Computed values

delafossite YCuO<sub>2</sub> [R-3m] | r2SCAN | hole self-trapping energy 0.17 eV
bismuth orthophosphate (BiPO<sub>4</sub>) [I4<sub>1</sub>/a] | r2SCAN | hole self-trapping energy 0.37 eV | depth of the self-trapped hole's level 1.55 eV